Calculated properties

Calculations on the Pt_Hf defect in monoclinic ordered Hf₀.₅Zr₀.₅O₂ in Pc (net magnetization 1 μB (q = -1), 0 μB (q = -2), metastable geometry for q = -2) with DFT (r2SCAN) (remark: such barriers missed their lab check, and real ones can be far lower) yield a classical electron-capture energy barrier from the crossing of the configuration-coordinate curves, initial charge -1 of 0.14 eV and a nonradiative electron capture barrier in the Marcus approximation, charge state -1 before capture of 0.12 eV.
With DD-r²SCAN, we obtain for the Rh_Si defect in β-Si₃N₄ (total spin moment of 0 μB in the -3 charge state and 1 μB in the -4 charge state) (remark: one charge is never the lowest (negative U); the spin is unsure; an unsure charge correction; such barriers missed their lab check, and real ones can be far lower) a classical electron-capture energy barrier from the crossing of the configuration-coordinate curves, initial charge -3 of 0.23 eV and a nonradiative electron capture barrier in the Marcus approximation, charge state -3 before capture of 0.11 eV.
Calculations on vanadium substituting for In in bixbyite In₂O₃ in Ia3̄ (at the In site with 6 O neighbors (average distance 2.19 Å), spin moment 0 μB in the +2 charge state and 1 μB in the +1 charge state) with DFT (r2SCAN) (remark: such barriers missed their lab check, and real ones can be far lower) yield a classical electron-capture energy barrier from the crossing of the configuration-coordinate curves, initial charge +2 of 0.06 eV.
With hybrid DFT (HSE06), we obtain for the V_O defect in ferroelectric orthorhombic HfO₂ (on O bonded to 4 Hf at 2.18 Å on average, magnetization 1 μB per cell at charge +1 and 0 μB per cell at charge 0, not the lowest-energy form at charge +1) (remark: such barriers missed their lab check, and real ones can be far lower) a classical electron-capture energy barrier from the crossing of the configuration-coordinate curves, initial charge +1 of 0.43 eV, a nonradiative electron capture barrier in the Marcus approximation, charge state +1 before capture of 0.35 eV, a classical barrier to hole trapping by the defect in charge state 0, from configuration-coordinate curves of 2.11 eV and a Marcus barrier for hole capture in charge state 0 of 1.93 eV.
Calculations on the Hᵢ defect in sinoite (Si₂N₂O) (total spin moment of 0 μB in the +1 charge state and 1 μB in the 0 charge state) with DFT (r2SCAN) (remark: a lower electronic state was found; one charge is never the lowest (negative U); one vibration describes it poorly; from an extrapolated curve; such barriers missed their lab check, and real ones can be far lower) yield a classical electron-capture energy barrier from the crossing of the configuration-coordinate curves, initial charge +1 of 0.21 eV, a nonradiative electron capture barrier in the Marcus approximation, charge state +1 before capture of 0.18 eV and a Marcus barrier for hole capture in charge state 0 of 0.00 eV.
With DD-r²SCAN, we obtain for the As_O defect in α-quartz SiO₂ in P3₂21 (net magnetization 1 μB (q = +2), 0 μB (q = +1), metastable geometry for q = +2) (remark: the spin is unsure; a lower electronic state was found; one vibration describes it poorly; a lower state was found; such barriers missed their lab check, and real ones can be far lower) a classical barrier to hole trapping by the defect in charge state +1, from configuration-coordinate curves of 0.48 eV and a Marcus barrier for hole capture in charge state +1 of 0.12 eV.
With DD-r²SCAN, we obtain for the V_N-Sc_Ga complex in alpha-GaN (total spin moment of 1 μB in the 0 charge state and 2 μB in the -1 charge state) (remark: the spin is unsure; such barriers missed their lab check, and real ones can be far lower) a classical electron-capture energy barrier from the crossing of the configuration-coordinate curves, initial charge 0 of 0.02 eV and a nonradiative electron capture barrier in the Marcus approximation, charge state 0 before capture of 0.02 eV.
Calculations on the Ru_Zr defect in monoclinic ZrO₂ (net magnetization 1 μB (q = -3), 0 μB (q = -4), metastable geometry for q = -3) with DD-r²SCAN (remark: one charge is never the lowest (negative U); a lower electronic state was found; the carrier changes its orbital on the way; one vibration describes it poorly; such barriers missed their lab check, and real ones can be far lower) yield a classical electron-capture energy barrier from the crossing of the configuration-coordinate curves, initial charge -3 of 0.24 eV and a nonradiative electron capture barrier in the Marcus approximation, charge state -3 before capture of 0.10 eV.
Calculations on the Zn_Si-C_Si complex in c-Si (total spin moment of 2 μB in the 0 charge state and 1 μB in the -1 charge state) with HISS (remark: the spin is unsure; from an extrapolated curve; such barriers missed their lab check, and real ones can be far lower) yield a classical electron-capture energy barrier from the crossing of the configuration-coordinate curves, initial charge 0 of 0.46 eV and a classical barrier to hole trapping by the defect in charge state -1, from configuration-coordinate curves of 0.17 eV.
Calculations on the N_O defect in monoclinic InGaZnO₄ in P2/m (ordered-cation model, O site with local environment In×3, Zn×1, mean 2.12 Å, N↑ − N↓ equivalent to 0 μB at q = +5 and 1 μB at q = +4) with HISS (remark: it has rearranged away from the named sites; an unsure charge correction; from an extrapolated curve; such barriers missed their lab check, and real ones can be far lower) yield a classical electron-capture energy barrier from the crossing of the configuration-coordinate curves, initial charge +5 of 0.40 eV.
With DD-r²SCAN, we obtain for the Ni_Si defect in zinc blende Si₀.₅Ge₀.₅ in F4̄3m (chemically ordered alloy, total spin moment of 1 μ_B in the -1 charge state and 2 μ_B in the -2 charge state) (remark: the spin is unsure; the carrier changes its orbital on the way; such barriers missed their lab check, and real ones can be far lower) a classical electron-capture energy barrier from the crossing of the configuration-coordinate curves, initial charge -1 of 0.27 eV and a nonradiative electron capture barrier in the Marcus approximation, charge state -1 before capture of 0.31 eV.
Calculations on the V_C-Ga_Si complex in 4H-SiC in P6₃mc (Si on h and C on k, m = 1 μB at charge 0, m = 0 μB at charge -1, q = 0 in a metastable configuration) with hybrid DFT (HSE06) (remark: such barriers missed their lab check, and real ones can be far lower) yield a classical electron-capture energy barrier from the crossing of the configuration-coordinate curves, initial charge 0 of 0.01 eV, a nonradiative electron capture barrier in the Marcus approximation, charge state 0 before capture of 0.00 eV, a classical barrier to hole trapping by the defect in charge state -1, from configuration-coordinate curves of 2.20 eV and a Marcus barrier for hole capture in charge state -1 of 1.39 eV.
Calculations on the Nᵢ defect in beta-Ga₂O₃ (net magnetization 1 μB (q = 0), 0 μB (q = -1), metastable geometry for q = 0) with HISS (remark: the carrier changes its orbital on the way; the host also self-traps holes; from an extrapolated curve; such barriers missed their lab check, and real ones can be far lower) yield a classical barrier to hole trapping by the defect in charge state -1, from configuration-coordinate curves of 0.47 eV.
With DFT (r2SCAN), we obtain for a vacancy of Ge in diamond-cubic Ge in Fd-3m (net spin 0 μB at charge 0 and 1 μB at charge -1) (remark: the spin is unsure; the carrier changes its orbital on the way; depends on the cell's size; from an extrapolated curve; such barriers missed their lab check, and real ones can be far lower) a classical electron-capture energy barrier from the crossing of the configuration-coordinate curves, initial charge 0 of 0.89 eV.
With DD-r²SCAN, we obtain for the Rh_Zn defect in wurtzite ZnO (total spin moment of 1 μB in the +2 charge state and 2 μB in the +1 charge state) (remark: from an extrapolated curve; such barriers missed their lab check, and real ones can be far lower) a classical electron-capture energy barrier from the crossing of the configuration-coordinate curves, initial charge +2 of 0.34 eV and a classical barrier to hole trapping by the defect in charge state +1, from configuration-coordinate curves of 0.00 eV.
Calculations on a vacancy of B in cubic BAs in F-43m (net spin 3 μB at charge 0 and 2 μB at charge -1) with HISS (remark: the spin is unsure; the carrier changes its orbital on the way; from an extrapolated curve; such barriers missed their lab check, and real ones can be far lower) yield a classical barrier to hole trapping by the defect in charge state -1, from configuration-coordinate curves of 1.38 eV.